Calculated properties

## free-standing (211) slab of antipolar orthorhombic (Pbca) ZrO2 with 4 cation layers, 10.1 x 5.3 x 5.1 Å reference cell for hkl, uncovered surfaces
r2SCAN+rVV10 results
remark: not checked against measurements
spacing between cation layers 1 and 2 (counted from the surface, mean of both faces): 2.969 Å
spacing between cation layers 2 and 3 (counted from the surface, mean of both faces): 2.967 Å

## single Rh adatom at a densely packed step edge of Mo(110)
DFT-PBEsol results
remark: the same calculation in r2SCAN+rVV10 missed its lab check on metal adatoms
adsorption energy at the step's foot, from the free atom (negative if bound): -7.133 eV

## amorphous SiO2 surface bearing 4.1 OH groups per nm², Mo(CO)6 adsorbed on a full inhibitor layer of trimethoxy(propyl)silane (bound by Si(nPr)(OMe)3 + H* → SiC5H13O2* + CH4O; 2.8 per nm²), less one molecule per cell,, 10 Pa gas pressure, 1.45 nm² cell
transition-state theory on ωB97M-V//r2SCAN+rVV10 results
remark: not checked against measurements; one patch of a glass that a learned potential made; the slab has a lower form; with estimated vibrations
log10 of the equilibrium fractional coverage by the intact molecule, ignoring reactions (250 °C): -6.0

## clean Ru(0001), O atom (in CH2O; bonded to C, and to 2 Ru of the surface) of the adsorbed product of the step OMe* → H2C=O* + H* (earlier: OMe is adsorbed alone), surface coverage 0.99 nm⁻²
PBEsol ΔSCF on r2SCAN+rVV10 geometries results
remark: not checked against measurements; the product may have lower forms
core-level O 1s binding-energy shift (relative to O bonded to H and C in gaseous MeOH, after adding the adsorbate-free surface's work function): -3.12 eV